Computed values

Within r²SCAN, C trapped at a vacancy of Ti in Ti2N (P42/mnm) (C next to 6 Ti and 1 N) is found to have a shortest carbon-titanium distance of 1.97 Å, a shortest carbon-nitrogen distance of 2.56 Å, a separation between C and the nearest non-vacant Ti site of the ideal lattice of 1.76 Å and a distance from C to the nearest Ti vacancy of 3.5 Å.